{"formula": "Ru₇₂Al₁₈O₁₀ in amorphous form", "case": "simulated melt quench, clamped nuclei", "xc": "PBEsol + Kubo-Greenwood", "remark": "the same calculation in r2SCAN missed its lab check on glasses; its elements have begun to separate, so it may depend on the cell's size; a learned potential made the glass", "ρ_res [μΩ·cm]": 134}